First-principles data

trigonal Ca₂Ni₃CuSi₂ in P3m1 by r2SCAN meta-GGA → density of states within about 0.4 eV of the Fermi level 0.478 states/eV per atom
trigonal SrMgAg₂Ga₂ in P-3m1 by AM05 → density of states within about 0.2 eV of the Fermi level 0.408 states/eV per atom
monoclinic IrBiO₄ in P2₁/c by vdW-DF-cx (remark: doubtful: it includes the strain energy of another functional's geometry) → formation energy -1.06 eV/atom
monoclinic Cu₂ZnSiS₂Te₂ in C2 by r2SCAN+D4 → theoretical widest gap near the Fermi level 1.155 eV, theoretical gap between filled and empty levels 1.155 eV
NiPd2Fe in P4/mmm by r2SCAN meta-GGA → density of states within about 0.4 eV of the Fermi level 0.681 states/eV per atom, spin polarisation near the Fermi level -61.64 %, largest spin moment on one atom 3.399 μB
Ti3WCo2 in P4/mmm, neutral Ti vacancy (14-fold site), 24-atom cell, from the pure elements by r2SCAN+rVV10 → formation energy 3.63 eV
Sc6Ru5Ge in Immm, (001) surface, 20.2 Å film by DFT (PBEsol) → density of states within about 0.2 eV of the Fermi level 0.645 states/eV per atom
monoclinic ZnCdHg₆Te₈ in Pm by HSE06 hybrid DFT (remark: doubtful: it includes the strain energy of another functional's geometry) → energy of mixing from CdHg3Te4 and ZnHg3Te4 in the Pmn21 structure 1.781 meV/atom
LaNiIn in P-62m, (10-10) surface, 12.8 Å film by DFT (PBEsol) → work function 2.84 eV
monoclinic Cu₂ZnSiO₄ in C2/m, F_O (4-fold site), 1 in 16 by DFT (PBEsol) → substitution energy 1.04 eV
La6CSb2, (111) film, about 12 Å thick (on the ordered crystal's own axes), with Gd for the outermost La by r2SCAN meta-GGA → net magnetic moment 2.71 μB/atom
CsMoO3 in P21/m by r2SCAN meta-GGA → volume 24.8 Å³/atom
orthorhombic WMo₃S₄Te₄ in Pmm2, neutral V_Mo (next to 2 S), 24-atom cell, from the pure elements by r2SCAN+rVV10 → formation energy 4.15 eV
orthorhombic CaPtAl₄ in Cmcm, (110) face, 4.0 Å film by r2SCAN+SOC (remark: doubtful) → density of states within about 0.2 eV of the Fermi level 0.501 states/eV per atom
Ta₂W₂MoS₁₀, neutral V_Ta (site 1 of 2) in a sheet, 30-atom cell, from the pure elements by DFT-LDA (remark: doubtful: it includes the strain energy of another functional's geometry) → formation energy 6.52 eV
monoclinic Ge₇Si₄C₃ in Cm by GFN1-xTB (tight binding) → density of states within about 0.4 eV of the Fermi level 0.137 states/eV per atom
Cs2PbCl2Br2 in I4/mmm, (001) surface, 8.9 Å film by PET-OMat-S (machine-learned potential) → surface energy 0.06 J/m2
trigonal HfZr₃Sb₂As₂ in P3m1 by OFR2 → density of states within about 0.4 eV of the Fermi level 0.335 states/eV per atom
tetragonal Y₂Ni₄CuP₃ in P-4m2, neutral V_Y, 40-atom cell by r2SCAN meta-GGA → mean outward shift of the defect site's first shell of neighbours -0.020 Å, largest shift of a host atom 0.102 Å
rhombohedral RbNaHg₂Br₆ in R-3, (11-20) face, 10.7 Å film by HSE12s+SOC (remark: doubtful: it includes the strain energy of another functional's geometry) → surface energy 0.02 J/m2
monoclinic Fe₂Pt₂PdNi in Cm by DFT (PBEsol) → shortest distance between two atoms 2.601 Å
VNbO4 in Pbcn by DFT (PBEsol) → density of states within about 0.4 eV of the Fermi level 0.379 states/eV per atom, spin polarisation near the Fermi level 59.76 %, largest spin moment on one atom 1.345 μB
trigonal Mg₃Cd₃S₂Se₄ in P3m1, As_S (next to 4 Mg), 1 in 8 by GAM → theoretical widest gap near the Fermi level 0.823 eV, theoretical gap between filled and empty levels 0.207 eV
tetragonal TiV₄Pt₅ in P4/mmm by MACE-MPA-0 (machine-learned potential) → shear modulus (Hill average) 115.5 GPa, Young's modulus (Hill average) 297.6 GPa, elastic constant C11 429.3 GPa, elastic constant C12 124.3 GPa, elastic constant C13 150.1 GPa, elastic constant C33 401.9 GPa